Calculated properties

compound; system; method; remark; pre-reaction adsorption energy, negative when bound [eV]; energy of the separated products relative to the separated reactants [eV]; reaction energy from separated reactants to adsorbed products, before desorption [eV]; E_des (product) [eV]
Si(100)-(2×1)-H with singly H-terminated dimer atoms; reaction Si-H* + SiMe3(NMe2) → Si-NMe2* + SiHMe3 (ligand's swap with surface hydrogen), A = 1.18 nm² per surface cell; HSE06-D3(BJ)//r2SCAN+rVV10; not checked against measurements; -0.56; -0.09; -0.47; 0.38